DFT results

In2S3 (space group Fddd, no. 70), point defect V_In^{×} (site 2 of 2), 40-atom host supercell | r²SCAN+D4 | calculated maximum gap around the Fermi energy: 1.382 eV | calculated gap between the highest occupied and lowest unoccupied levels: 0.000 eV [experiment: undoped In2S3 (β, I41/amd): band gap = 2.1 eV (indirect)]
PdNiSb (space group F-43m, no. 216) | r²SCAN+rVV10 | mean atomic volume: 16.9 Å^3/atom